Simulation summary

| crystal | case | theory | remark | ¹⁷O NMR quadrupolar coupling parameter C_Q [MHz] | quadrupole asymmetry parameter η |
|---|---|---|---|---|---|
| amorphous InGaZnO_x (In/Ga/Zn molar ratio 1/4/1) | O atom (bonded to 1 Ga and 3 Zn at 1.86 to 2.19 Å), quenched structure 2, no defects | DFT-r2SCAN | such values missed their lab check; a learned potential made the glass | 3.67 | 0.79 |